Calculated properties

Q: What does HSE06 with independent particles give for CdSiAsP [I2_12_12_1] (wavelength: 1550)?
A: The absorption coefficient at 1550 nm on HSE06's bands is 0 per μm and the electronic permittivity by independent particles on HSE06's bands is 9.13.